crystal	space group	theory	remark	result
AuGa3In2Sb6	P3m1	DFT (LDA)	-	density of states within about 0.4 eV of the Fermi level 0.274 states/eV per atom
C2SiTa2V	I4mm	DFT (r2SCAN)	doubtful: it includes the strain energy of another functional's geometry	formation energy -0.38 eV/atom
O8V3Zr	C2/m	r2SCAN+rVV10	-	magnetic moment 0.25 μB/atom
MnHI	P63/mmc	BLYP	-	magnetic moment 1.64 μB/atom